First-principles data

Crystal	Space group	Case	Functional	Calculated band-gap energy [eV]	measured
Ta₃Mo₄ intermetallic	R3m	-	HSE06	0.00	-
Ti₂VMo₂ intermetallic	R3̄m	-	HISS	0.00	-
cesium palladium hydride (CsPdH₃)	P6₃/mmc	-	HSE06	0.00	-
zincblende cadmium monosulfide	-	+0.5% [001] uniaxial strain	LAK	1.74	unstrained CdS (sphalerite, F-43m): band gap 2.42 eV (298 K)
Zr₄C₃O	Pm3̄m	-	HSE06	0.00	-
potassium gold telluride (KAuTe₂)	P4/mbm	-	HSE06	1.33	-
RaAuSeF	P4/nmm	-0.5% (110) biaxial strain	B1WC	1.11	-
CdAlSbS	R3m	-	r2SCAN	0.67	-
Zn₃NCl₂I	Pm	-	rVV10	1.06	-
indium gallium phosphide (In₂GaP₃)	P3m1	-2.25% biaxial strain parallel to (0001), zero out-of-plane strain	HSE06	1.60	-
cobalt hafnium germanide (Co₂HfGe₂)	I4/mmm	-	HSE06	0.00	-
AlSbO₃	R3m	-	M06-HF	10.67	-
GeSiC	P3m1	pressurized to 1.5 GPa	HSE06	0.00	-
ordered Cd₀.₂₅Zn₀.₇₅Te	P4̄m2	+1.6% biaxial strain parallel to (001), zero out-of-plane strain	HSE06	1.85	-
Ca₂SnGeAs₄	I4̄	-	r2SCAN	0.98	-
TaV₃Mo₄ intermetallic	Pmmm	-	PBEsol	0.00	-